When an unsupported (010) nanosheet comprising 8 cationic layers of orthorhombic Pca21-HfO2 (bulk polarization along c, pristine surfaces) is calculated with HSE06 on r2SCAN+rVV10 geometries (remark: not checked against measurements), the surface energy σ (mean of both faces) is 1.9 J/m2, the total energy relative to the bulk m-phase (P21/c) is 468.2 meV per cation, the E_rel of the parent crystal (reference: bulk monoclinic P21/c) is 72.4 meV per cation and the magnitude of the vacuum-level offset between the two faces is 0.00 eV.